Crystal & Symmetry & System & Method & Remark & Result \\
\hline
pristine C54 TiSi$_2$(001) & - & surface Ti atom (bonded to 8 Si, and to F of the adsorbate; level with the adsorbate-free surface's top heavy atom) beside intact adsorbed CF3, at a coverage of 0.64/nm² & r²SCAN on r²SCAN+rVV10 geometries & the thin slab distorts; the surface is metastable, as it has a lower form & initial-state Bader charge of Ti (no core hole) 1.29 e; Ti Bader charge (core-hole state, incl. hole charge) 0.90 e \\
clean TiN(100) & - & surface Ti atom (bonded to 5 N, and to F of the adsorbate; level with the adsorbate-free surface's top heavy atom; one of 4 alike) beside intact adsorbed TiF4, at a coverage of 0.86/nm² & r²SCAN on r²SCAN+rVV10 geometries & - & initial-state Bader charge of Ti (no core hole) 1.87 e; Ti Bader charge (core-hole state, incl. hole charge) 1.50 e \\
rutile TiO2 & P42/mnm & Al on Ti's site next to F on O's site, charge 0, atom: Ti with 5 O at 1.83 to 1.95 Å and 1 F at 2.18 Å, 2.2 Å from the defect & DFT-r2SCAN & - & ground-state partial charge on titanium from Bader analysis 2.32 e; Δq$_{Bader}$(Ti) relative to the pristine bulk -0.02 e \\